In2Ga2AlAs3P2 [#8] | DFT (r2SCAN) | electron effective mass: 0.08 m_e
NaLiSe [#216] | DFT (LDA) | electron effective mass: 0.25 m_e
Ti4N4SO [#8] | AM05 | electron effective mass: 1.02 m_e
Sc2TaNbO8 [#8] | DFT (r2SCAN) (remark: doubtful) | electron effective mass: 1.97 m_e